Computed values

Task: estimate the rev-vdW-DF2//r2SCAN+rVV10 result for the ligand transfer F* + BCl3 → Cl* + BFCl2, which hands Cl to a top Al atom (originally bonded to 6 F; already with 2 Cl in place of as many F) on sixfold-coordinated site on the α-AlF3 (01-12) surface (1.92 nm² cell) (remark: r2SCAN+rVV10 missed its lab check on barriers; a higher saddle may lie on the way; the barrier may be largely the molecule's release from another site; the product has a lower form).
Answer: overall barrier (largest rise from any state to a later one, desorption included) 2.79 eV

Task: estimate the r2SCAN+rVV10 result for Ru adatom on freestanding h-BN monolayer with a one-ring, six-atom pore, 6 rim atoms each bonded to one H (where it lands) (remark: this method missed its lab check; the atom pulls one of the sheet's from its place).
Answer: distance from the sheet's mid-plane 0.28 Å